quartz (SiO₂) (P3₂21), phosphorus at the oxygen position, total magnetic moment 2 μB for q = +1 and 1 μB for q = 0
functional: r²SCAN
remark: the spin is unsure; such values missed their lab check
full width at half maximum of the emission band at 0 K for electron capture at charge +1: 0.63 eV

W (Im3̄m), (112)[1̄1̄1] shear superimposed on a constant hydrostatic tensile stress of 2 GPa, other stress components relaxed, stress and strain relative to the hydrostatic state
functional: r²SCAN
enthalpy change on shearing to 19.2% strain at constant pressure: 241.4 meV/atom
enthalpy change on shearing to 21% strain at constant pressure: 273.7 meV/atom